gallium(III) nitride, boron–vacancy defect pair (BGa–VGa), charge 0, spin 3/2, about C1 symmetry, nucleus: Ga with 4 N at 1.92 to 2.00 Å, 2.0 Å from the atom with the most spin
functional: HSE06 hybrid DFT
⁶⁹Ga quadrupole coupling constant: 14.4 MHz
EFG asymmetry parameter η: 0.80
atomic spin population (Voronoi partitioning): -0.004 electrons
spin-up minus spin-down s occupation in the atom's PAW sphere: -0.005 electrons
spin-up minus spin-down p occupation in the atom's PAW sphere: -0.010 electrons
N_d↑ − N_d↓ in the atom's PAW sphere: 0.008 electrons